Computed values

[vdW-DF] STe3Ti2 (Pm, no. 6): DOS near EF (about ±0.2 eV) = 0.403 states/eV per atom
[hybrid DFT (HSE06)] AlAs4Ga6P3 (Imm2, no. 44): computed smallest valence-to-conduction band gap at the same k-point = 2.064 eV
[DFT-PBEsol] AsCaO6Sb (P-31m, no. 162): volume = 12.6 Å^3/atom
[optB88-vdW] Ba4Pt (Pm-3m, no. 221), biaxial ε∥ = -0.75%, (001) plane: DOS near EF (about ±0.2 eV) = 0.773 states/eV per atom
[DFT-PBEsol] As2O6PdSr (R3m, no. 160): K0 = 67 GPa
[DFT (r2SCAN)] Mg2SiTe4 (I-42m, no. 121): K0 = 25 GPa
[hybrid DFT (HSE06)] Br6Li2Ru (R-3, no. 148): magnetic moment = 0.22 μB/atom
[MN12-SX] CaO4Sc2 (Pnma, no. 62), shear strain of +3.6% between the [100] and [010] directions: computed smallest valence-to-conduction band gap at the same k-point = 5.474 eV